GGA-PBEsol gives a neutral Al interstitial in AgGaAl5 [P4/mmm] (28-atom cell, from the pure elements) a defect formation energy of -0.22 eV. PBEsol+DMFT predicts that CoFe10Ni [P-1] has a maximum dynamically screened moment of a d shell in the paramagnetic state of 2.039 μB and a largest instantaneous d-shell magnetic moment of 2.483 μB. r2SCAN+D3(BJ)-ATM gives the (11-20) surface of SnHgS2 [P-3m1] (10.9 Å film) a work function Φ of 4.60 eV. r2SCAN+D3(BJ) predicts that a S(C)[0] center in CS2V2 [P-3m1] (35-atom host supercell, chemical potentials taken from the elemental phases) has a defect formation energy of 0.57 eV. r²SCAN predicts that a V(Rh)[0] center in Al4NiPtRh2 [R-3m] (32-site supercell) has an electronic DOS in a window of about ±0.4 eV centered on the Fermi energy of 0.419 states/eV per atom. rMS-RPBEl predicts that a (110)-oriented AuMgPdZn surface [F-43m] (8.8 Å thick film) has a work function Φ of 4.22 eV. HISS gives the (0001) surface of Co3Ga2Al2 [R-3m] (6.4 Å film) (remark: doubtful) a work function Φ of 4.63 eV. optB86b-vdW gives iron digermanide [I4/mcm] an electronic DOS in a window of about ±0.4 eV centered on the Fermi energy of 0.558 states/eV per atom, a degree of spin polarisation around E_F of -24.29 % and a largest atomic spin magnetic moment of 1.302 μB. Experiment gives it an ordered moment of 1 μB (for Fe, 4.2 K, approximate). r²SCAN predicts that a (001)-oriented CsSe2V surface [C2/c] (10.6 Å thick film) (remark: doubtful: the gap is so narrow that the bands may be crossed or inverted) has a theoretical bandgap energy of 0.04 eV. GGA-PBEsol gives Rb2CuAuCl2Br4 [I4/mmm] a formation energy from the elements of -1.07 eV/atom. PET-OMat-S (machine-learned potential) gives ZrAuGa [F-43m] a G_VRH of 47.97 GPa, a Hill Young's modulus E_H of 127.0 GPa, an elastic modulus C11 of 167.3 GPa, an elastic modulus C12 of 96.71 GPa, an elastic modulus C44 of 58.89 GPa and a VRH Poisson's ratio of 0.324. rVV10 gives a two-dimensional crystal of MoS3SeV [Cm] (2-layer-thick film) (remark: doubtful) a work function Φ of 6.09 eV.